Computed values

(V_O + 2H) defect near the interface of HfSiO4 with the Si(001) substrate, 0.4 Å into the amorphous HfSiO4 from interface 1, the upper (001) face of Si against HfSiO4 by r2SCAN meta-GGA (remark: one site in one model; the passivant doesn't stay bonded at the defect; its depth differs with its charge; the same calculation in HSE06 missed its lab check) => Et − Ev (+2/0), Si 0.23 eV
V_O+NH defect near the interface of a HfO2 layer on Si(001), 0.3 Å into the amorphous HfO2 from interface 1, the upper (001) face of Si against HfO2 by r2SCAN meta-GGA (remark: one site in one model; a metastable level in HSE06; the passivant doesn't stay bonded at the defect; its rebonding leaves an atom further out short of a bond; the same calculation in HSE06 missed its lab check) => Et − Ev (-1/-2), Si 0.24 eV
interstitial H near the SiO2/Si(111) interface, 3.4 Å into the amorphous SiO2 from interface 1, bonded to 1 O at charge +1, bonded to 1 Si at charge -1 by TASK (remark: one site in one model; includes a wider rearrangement of the stack; its rebonding leaves an atom further out short of a bond; the same calculation in HSE06 missed its lab check) => Et − Ev (+1/-1), Si 0.69 eV